DFT results

| Formula | Symmetry | Functional | Formation energy [eV/atom] | observed |
|---|---|---|---|---|
| CdSe | Fm-3m | r²SCAN | -0.66 | CdSe (P63mc): formation enthalpy = -136 kJ/mol |
| Ti3SnC2 MAX phase | P63/mmc | r²SCAN | -0.89 | - |
| Mg3Pt3Bi2Sb | P3m1 | r²SCAN | -0.66 | - |
| CsNaPd4Si4 | Amm2 | r²SCAN | -0.48 | - |
| NaLaPo2 | Fd-3m | r2SCAN+rVV10 | -1.38 | - |
| TaTeSe | R3m | optB86b-vdW | -0.55 | - |
| double perovskite Cs2NaScCl6 | Fm-3m | r2SCAN+rVV10 | -2.48 | - |
| Tl2Zn3Se4 | P-4m2 | r2SCAN+rVV10 | -0.66 | - |
| Be4Al5B11O28 | P1 | r²SCAN | -2.83 | - |
| LuHfH4 | P4/mmm | r2SCAN+rVV10 | -0.69 | - |
| ThOSe | P4/nmm | r2SCAN+rVV10 | -3.27 | - |
| CaLa2Se4 | I-42d | r²SCAN | -2.33 | - |